Q: What does DFT-PBEsol give for Li$_{3}$Y$_{2}$ScS$_{3}$Te$_{3}$ (space group P31m)?
A: The v$_{L}$ (polycrystal) is 3.937 km/s, the S-wave velocity of the polycrystalline material is 1.929 km/s and the Debye temperature from elastic wave velocities is 220.8 K.

Task: estimate the DFT-PBEsol result for In$_{2}$GaAlSb$_{2}$AsP (space group Cm).
Answer: v$_{L}$ (polycrystal) 4.354 km/s, S-wave velocity of the polycrystalline material 2.423 km/s and Debye temperature from elastic wave velocities 265.8 K

Task: estimate the PET-OMAD-S+D3(BJ) (machine-learned potential) result for Sr$_{3}$BiBr$_{3}$ (space group Pm-3m).
Answer: v$_{L}$ (polycrystal) 3.378 km/s, S-wave velocity of the polycrystalline material 1.941 km/s and Debye temperature from elastic wave velocities 194.7 K

Task: estimate the DFT-PBEsol result for Ir8PdPt (space group P4/m).
Answer: v$_{L}$ (polycrystal) 5.369 km/s, S-wave velocity of the polycrystalline material 3.038 km/s and Debye temperature from elastic wave velocities 415.7 K

Task: estimate the DFT-PBEsol result for InGa$_{3}$P$_{2}$Sb$_{2}$ (space group C2).
Answer: v$_{L}$ (polycrystal) 4.616 km/s, S-wave velocity of the polycrystalline material 2.633 km/s and Debye temperature from elastic wave velocities 297.1 K

Q: What does DFT-PBEsol give for ordered SrTe$_{0.75}$S$_{0.25}$ (space group Pm-3m)?
A: The v$_{L}$ (polycrystal) is 3.876 km/s, the S-wave velocity of the polycrystalline material is 2.259 km/s and the Debye temperature from elastic wave velocities is 230.2 K.

Task: estimate the DFT-PBEsol result for Mg$_{2}$Cd$_{2}$Hg$_{2}$Te$_{3}$S$_{3}$ (space group C2).
Answer: v$_{L}$ (polycrystal) 3.458 km/s, S-wave velocity of the polycrystalline material 1.631 km/s and Debye temperature from elastic wave velocities 178.7 K

Task: estimate the PET-MAD-S 1.6 (machine-learned potential) result for Ti$_{3}$Cu (space group Pm-3n).
Answer: v$_{L}$ (polycrystal) 5.953 km/s, S-wave velocity of the polycrystalline material 3.232 km/s and Debye temperature from elastic wave velocities 431.8 K